CdPd2Te6 (space group R-3) was studied in r²SCAN+rVV10, where its exfoliation energy normalised by in-plane area equals 37.6 meV/Å^2 and its exfoliation energy excluding the vdW contribution equals 21.0 meV/Å^2.
CrSiTe3 (space group R-3) was studied in r²SCAN+rVV10, where its exfoliation energy normalised by in-plane area equals 17.8 meV/Å^2.
1T-TiS2 was studied in r²SCAN+rVV10, where its exfoliation energy normalised by in-plane area equals 21.3 meV/Å^2 and its exfoliation energy excluding the vdW contribution equals 5 meV/Å^2.
Within r²SCAN+D4, PoTe2 (space group P-3m1) is found to have an exfoliation energy normalised by in-plane area of 17.3 meV/Å^2 and an exfoliation energy excluding the vdW contribution of 6.6 meV/Å^2.
AsS3 (space group P1) was studied in r²SCAN+rVV10, where its exfoliation energy normalised by in-plane area equals 11.6 meV/Å^2.
CuGe6Te7 (space group R3) was studied in r²SCAN+rVV10, where its exfoliation energy normalised by in-plane area equals 29.9 meV/Å^2 and its exfoliation energy excluding the vdW contribution equals 15.8 meV/Å^2.
Within r²SCAN+rVV10, Mg10(CN2)9Br2 (space group P-3m1) is found to have an exfoliation energy normalised by in-plane area of 17.3 meV/Å^2.
MnSb10Te7 (space group P-3m1) was studied in r²SCAN+rVV10, where its exfoliation energy normalised by in-plane area equals 27.7 meV/Å^2 and its exfoliation energy excluding the vdW contribution equals 9.8 meV/Å^2.
Within vdW-DF3-opt2, WSeS (space group R3m) is found to have an exfoliation energy normalised by in-plane area of 24.8 meV/Å^2.
Within r²SCAN+rVV10, Bi2Sn2Se5 (space group P2_1/m) is found to have an exfoliation energy normalised by in-plane area of 24.7 meV/Å^2 and an exfoliation energy excluding the vdW contribution of 8.9 meV/Å^2.
Within r²SCAN+D4, Ti2Nb4N3Cl5F (space group Pc) is found to have an exfoliation energy normalised by in-plane area of 11.5 meV/Å^2.
Co2O3 (space group C2/m) was studied in r²SCAN+U+rVV10, where its exfoliation energy normalised by in-plane area equals 29.0 meV/Å^2.